Simulation summary

According to r2SCAN+rVV10, hexagonal Mg (0001)/hexagonal SrAs (101̄0) has a shortest distance across the interface of 2.72 Å and a dipole-induced potential shift at the interface of 1.20 eV.